| Crystal | Symmetry | Case | Functional | Formation energy [eV per atom] |
|---|---|---|---|---|
| ZrPtH | P4/nmm | - | DFT-r2SCAN | -0.91 |
| ordered Zr0.2Ti0.8N | R-3m | - | DFT-PBE | -1.68 |
| La2GeI2 | P-4m2 | - | r2SCAN+rVV10 | -1.14 |
| Sr2MnVO6 | Fm-3m | - | r2SCAN+U | -2.74 |
| SbIBr2Cl8 | P-1 | - | r2SCAN+rVV10 | -0.52 |
| Li14Al2Si3 | R-3m | - | DFT-PBE | -0.22 |
| CeNiGeN | P4/nmm | - | DFT-r2SCAN | -0.98 |
| Hf7O11N2 | P1 | - | DFT-PBE | -3.08 |
| RbLuCl4 | P2/c | - | r2SCAN+rVV10 | -2.52 |
| GdLu2ScO6 | P-1 | - | DFT-PBE | -3.51 |
| Li2MgSnS4 | Pmn21 | - | r2SCAN+rVV10 | -1.22 |
| Ce2Mo3O10 | I4/mmm | - | r2SCAN+U | -2.59 |
| KNiAlF6 | Imma | - | r2SCAN+U | -3.21 |
| FeCoAs2 | Pmc21 | - | DFT-r2SCAN | -0.13 |
| CsAlTeS | Immm | - | r2SCAN+rVV10 | -1.27 |
| VWB | Cmcm | - | DFT-PBE | -0.52 |
| Fe2Os(CN)6 | P-31m | ISPIN = 1 | DFT-r2SCAN | 0.36 |
| FeThI5Br | Cc | - | r2SCAN+U | -1.12 |
| CsCu(OH)3 | Cmcm | - | r2SCAN+rVV10 | -1.13 |
| Lu3Ni2Tl4 | P-6 | - | DFT-r2SCAN | -0.31 |
| Ra2FeMoO6 | Fm-3m | - | DFT-r2SCAN | -2.47 |
| RbBa2Nb3O10 | Amm2 | - | DFT-r2SCAN | -3.01 |
| Mg2SnP2Te | I-4m2 | - | r2SCANh | -0.61 |
| IrSi3P3 | R3m | - | DFT-r2SCAN | -0.42 |
| MoCoBe | Cmcm | - | DFT-r2SCAN | -0.14 |
| BaSn2 | P-3m1 | - | DFT (LDA) | -0.66 |
| Cs2Pb2S3 | R32 | - | DFT-r2SCAN | -0.90 |
| Na2FeSiSe4 | I-4 | - | DFT-r2SCAN | -0.82 |
| CaLaAu2Pb2 | P-4m2 | - | DFT-r2SCAN | -0.75 |
| TaRe | Pm-3m | no spin | DFT-r2SCAN | -0.51 |
| K4PdPtTe4 | Pmmm | - | DFT-r2SCAN | -0.96 |
| CuMn2InTe4 | I-42m | - | r2SCAN+rVV10 | -0.43 |